(0001) surface of α-quartz (SiO2) with 9.7 geminal silanol groups per nm², surface O atom (bonded to 2 Si; 1.5 Å below the surface's top heavy atom; one of 7 alike) by r2SCAN+rVV10 -> bond length O-Si 1.62 Å